Calculated properties

We ran HSE06 on r2SCAN geometries on a Ga atom (neighbours O at 1.82, 1.89 and 1.91 Å; nearest metal Ga at 2.89 Å; 1.87 Å from the defect) with the most spin in its sphere at an O vacancy (charge +1; the missing O was bonded to 4 Ga; nearest metals Ga at 1.9 Å, Ga at 2.1 Å, Ga at 2.4 Å, Ga at 2.4 Å and Ga at 3.2 Å) in amorphous ternary oxide containing indium and gallium in a mole ratio of 1 to 5 (remark: a learned potential made the glass; this form is never the stable one in HSE06) and found that its s-projected atomic spin population (PAW sphere) is 0.131 electrons, its p component of the local spin magnetization in the PAW sphere is 0.113 electrons and its atomic d spin population ρ$_d$ within the PAW radius is 0.011 electrons.
When a Zn atom (neighbours O at 1.95, 1.95, 1.96 and 1.97 Å; H at 1.94 Å; nearest metal Ga at 3.07 Å; 1.94 Å from the defect) at interstitial H (charge 0; as H on metal; nearest metals Zn at 1.9 Å, Ga at 2.7 Å, Ga at 3.0 Å, Ga at 3.2 Å and Zn at 3.4 Å) in amorphous In-Ga-Zn oxide (In:Ga:Zn = 1:2:1) is calculated with HSE06 on r2SCAN geometries (remark: a learned potential made the glass; the structure isn't a minimum in HSE06; this form is never the stable one in HSE06), the s-projected atomic spin population (PAW sphere) is -0.008 electrons, the p component of the local spin magnetization in the PAW sphere is -0.002 electrons and the atomic d spin population ρ$_d$ within the PAW radius is 0.036 electrons.
We ran LAK on r2SCAN geometries on a Ga atom (neighbours O at 1.88, 1.88, 1.92, 1.93 and 2.14 Å; nearest metal Ga at 2.85 Å; 4.86 Å from the defect) at an O vacancy (charge +1; the missing O was bonded to 3 Ga; nearest metals Ga at 1.6 Å, Ga at 2.3 Å, Ga at 2.5 Å, Ga at 2.9 Å and Ga at 3.3 Å) in amorphous ternary oxide containing gallium and zinc in a mole ratio of 5 to 1 (remark: a learned potential made the glass; it may ionize in a larger cell; this form is never the stable one in HSE06) and found that its s-projected atomic spin population (PAW sphere) is 0.003 electrons, its p component of the local spin magnetization in the PAW sphere is 0.001 electrons and its atomic d spin population ρ$_d$ within the PAW radius is 0.001 electrons.
When an In atom (neighbours O at 2.03, 2.04, 2.13, 2.34 and 2.54 Å; nearest metal Zn at 3.28 Å; 2.59 Å from the defect) at an O vacancy (charge +1; the missing O was bonded to 1 In, 1 Ga and 2 Zn; nearest metals Ga at 1.8 Å, Zn at 2.1 Å, Zn at 2.5 Å, In at 2.6 Å and Ga at 3.5 Å) in amorphous InGaZnO4 (cooled at 3 K/ps) is calculated with HSE06 on r2SCAN geometries (remark: a learned potential made the glass; it may ionize in a larger cell; this form is never the stable one in HSE06), the s-projected atomic spin population (PAW sphere) is 0.003 electrons, the p component of the local spin magnetization in the PAW sphere is 0.000 electrons and the atomic d spin population ρ$_d$ within the PAW radius is 0.001 electrons.